Calculated properties

Calculations on interstitial zinc (Zn(i)) in Ge (in the growth that favours it most, with chemical potentials relative to the elements of 0 eV for Zn) with r2SCAN with HSE06 band edges (remark: an unsure finite-size correction; a lower state may be missing; not checked against measurements) yield an energy of formation for net charge +2 with the electron chemical potential at the VBM of 2.27 eV, an energy of formation for net charge +1 with the electron chemical potential at the VBM of 2.28 eV, an energy of formation for net charge 0 with the electron chemical potential at the VBM of 2.65 eV and a formation energy with the Fermi level at midgap of 2.65 eV.